Calculated properties

According to GAM, copper thiophosphate (P-43m) has a ν_H of 0.299, an isotropic aggregate V_P of 4.848 km/s, a transverse wave speed c_T in a polycrystalline solid of 2.595 km/s and a Debye temperature from elastic constants of 326.9 K. According to LDA, MnO3Cl (Cmc2_1) (at 4 GPa) has a mean atomic volume of 12.9 A^3/atom.